Calculated properties

Crystal, Symmetry, Theory, Mean bond length at the Ga site for 12-fold coordination [Å]
orthorhombic Ag8InGaSn2Sb4, Fmm2, DFT-PBEsol, 3.142